ωB97M-V//ωB97X-D3(BJ) gives the gas-phase adduct of In(NH2)F2 with NH3 preceding protonolysis to In(NH2)2F and HF (spin singlet) (remark: not checked against measurements) a relative enthalpy at 298 K (vs. separated reactants) of -113.9 kJ/mol.

PBE0-D3(BJ)//ωB97X-D3(BJ) predicts that an intermediate of the gas-phase ligand exchange Mo(CH2CHCH2)Cp(CO)2 + GeH4 → MoHCp(CO)2 + GeH3CH2CHCH2 (2S+1 = 1, sole reacting bonds present: Mo–C (reactant side), Mo–H (product side)) (remark: not checked against measurements) has a relative enthalpy at 298 K (vs. separated reactants) of 81.5 kJ/mol.

r2SCAN-D4//ωB97X-D3(BJ) predicts that the precursor complex in the gas-phase ligand metathesis of PtF6 with SiH3N(CH3)2 yielding Pt(N(CH3)2)F5 and SiH3F (triplet electronic state) (remark: not checked against measurements; strong spin-orbit coupling is left out) has a relative enthalpy at 298 K (vs. separated reactants) of -213.0 kJ/mol.

PW6B95-D3(BJ)//ωB97X-D3(BJ) gives the reactant complex of the gas-phase ligand exchange Co(acac)2 + SiH2I2 → Co(acac)I + SiH2IOC(CH3)(CHC(CH3)(O)) (quartet; acac: acetylacetonate) (remark: not checked against measurements) a relative enthalpy at 298 K (vs. separated reactants) of -30.3 kJ/mol.

ωB97M-V//ωB97X-D3(BJ) predicts that an intermediate in the gas-phase exchange of ligands between ReF6 and AlH3 to give ReHF5 and AlH2F (doublet, before the old bond breaks but after the new one forms) (remark: not checked against measurements; strong spin-orbit coupling is left out) has a relative enthalpy at 298 K (vs. separated reactants) of -116.8 kJ/mol.

PBE0-D3(BJ)//ωB97X-D3(BJ) gives the reactant complex of the gas-phase protolysis MnCp2 + CH3C(O)OH → Mn(CH3C(O)O)Cp + CpH (sextet) (remark: not checked against measurements; a ground state's spin is unsure) a relative enthalpy at 298 K (vs. separated reactants) of -30.7 kJ/mol.

PBE0-D3(BJ)//ωB97X-D3(BJ) gives the reactant complex of the gas-phase protolysis Ru(acac)2(CO)2 + HCOOH → Ru(HCOO)(acac)(CO)2 + Hacac (singlet; Hacac: acetylacetone (enol), acac: acetylacetonate) (remark: not checked against measurements) a relative enthalpy at 298 K (vs. separated reactants) of -47.7 kJ/mol.

PBE0-D3(BJ)//ωB97X-D3(BJ) predicts that an intermediate of the gas-phase oxidative addition Rh(EtCp) + PH3 → RhH(EtCp)(PH2) (spin triplet, original bonds retained alongside the new ones) (remark: not checked against measurements) has a relative enthalpy at 298 K (vs. separated reactants) of -128.9 kJ/mol.

PW6B95-D3(BJ)//ωB97X-D3(BJ) gives the pre-reaction complex of the gas-phase oxidative addition Pt(PF3)3 + CH3CH2I → Pt(C2H5)I(PF3)3 (spin singlet) (remark: not checked against measurements) a relative enthalpy at 298 K (vs. separated reactants) of -46.1 kJ/mol.

PW6B95-D3(BJ)//ωB97X-D3(BJ) predicts that the product-side complex of the gas-phase protolysis PtF6 + CH3C(O)OH = Pt(CH3C(O)O)F5 + HF (triplet electronic state) (remark: not checked against measurements; strong spin-orbit coupling is left out) has a relative enthalpy at 298 K (vs. separated reactants) of -139.6 kJ/mol.

ωB97M-V//ωB97X-D3(BJ) predicts that the product complex of the gas-phase protolysis Nb(N(CH3)2)5 + HI → Nb(N(CH3)2)4I + HN(CH3)2 (singlet) (remark: not checked against measurements) has a relative enthalpy at 298 K (vs. separated reactants) of -144.9 kJ/mol.

r2SCAN-D4//ωB97X-D3(BJ) gives the reactant complex of the gas-phase protolysis Rh(acac)(cod) + CH3CH(CH3)OH → Rh(CH3CH(CH3)O)(cod) + Hacac (singlet; Hacac: acetylacetone (enol), acac: acetylacetonate, cod: 1,5-cyclooctadiene) (remark: not checked against measurements) a relative enthalpy at 298 K (vs. separated reactants) of -33.9 kJ/mol.

r2SCAN-D4//ωB97X-D3(BJ) gives the reactant complex of the gas-phase protolysis Ru(Me-amd)2(CO)2 + CH3OH → Ru(Me-amd)(CH3O)(CO)2 + HMe-amd (singlet; HMe-amd: N,N'-dimethylacetamidine, Me-amd: N,N'-dimethylacetamidinate) (remark: not checked against measurements) a relative enthalpy at 298 K (vs. separated reactants) of -29.0 kJ/mol.

r2SCAN-D4//ωB97X-D3(BJ) gives the post-reaction complex of the abstraction RuOF4 + GeH3 → RuOF3 + GeH3F in the gas phase (spin-1/2 state) (remark: not checked against measurements) a relative enthalpy at 298 K (vs. separated reactants) of -264.6 kJ/mol.

r2SCAN-D4//ωB97X-D3(BJ) predicts that the complex of NbH(CH3)2Cl2 with BH2CH3 formed when Nb(CH3)3Cl2 and BH3 exchange ligands in the gas phase (spin singlet) (remark: not checked against measurements) has a relative enthalpy at 298 K (vs. separated reactants) of -155.2 kJ/mol.

r2SCAN-D4//ωB97X-D3(BJ) gives the reactant complex (RC) for In(CH3)3 + CH3CH(CH3)OH → In(CH3CH(CH3)O)(CH3)2 + CH4 (protolysis, gas phase) (spin singlet) (remark: not checked against measurements) a relative enthalpy at 298 K (vs. separated reactants) of -52.8 kJ/mol.